HISS predicts that hydrogen interstitial (H_i) in a-In-Sn-Zn-O with In:Sn:Zn = 3:1:2 (mean across sites) (remark: a learned potential made the glass; not checked against measurements; leaves out levels buried in the valence band, so may be too shallow; some of its traps are shallow in r2SCAN, and may ionise in a larger cell) has a filled Kohn-Sham defect level relative to the conduction band minimum (charge -1, as a hydroxyl beside two trapped electrons) of -1.22 eV.